DFT results

When a molybdenum substitutional on tungsten in D019 WIr3 (No. 194) (substituted fraction x = 1/6) is calculated with r²SCAN, the ΔE_sub is -0.01 eV.
We ran GGA-PBEsol on In substituting for Ta in W2CTa (R-3m) (1 in 7) and found that its ΔE_sub is 0.32 eV.
When a selenium substitutional on bismuth (site 2 of 2) in YScPt2Bi2 (No. 115) (substituted fraction x = 1/8) is calculated with rVV10 (remark: doubtful: it includes the strain energy of another functional's geometry), the ΔE_sub is 0.13 eV.
When a tungsten substitutional on niobium in SbNbS4 (No. 187) (substituted fraction x = 1/4) is calculated with MACE-MPA-0 (machine-learned potential) (remark: doubtful: it includes the strain energy of another functional's geometry), the ΔE_sub is 0.89 eV.
When a lead substitutional on antimony in dicopper antimonide (No. 129) (substituted fraction x = 1/8) is calculated with PET-OMat-S (machine-learned potential), the ΔE_sub is 0.47 eV.
We ran PET-OMAD-S (machine-learned potential) on an arsenic substitutional on phosphorus (8-fold site) in α-tungsten diphosphide (substituted fraction x = 1/24) and found that its ΔE_sub is 0.61 eV.
We ran GGA-PBEsol on an antimony substitutional on tin in SnPb2Se2Te (No. 12) (substituted fraction x = 1/5) (remark: doubtful) and found that its ΔE_sub is 0.65 eV.
When Sb substituting for Hg (site 2 of 3) in HgS (P63mc) (1 in 18) is calculated with PBE+D3(BJ) (remark: doubtful: it includes the strain energy of another functional's geometry), the ΔE_sub is 1.00 eV.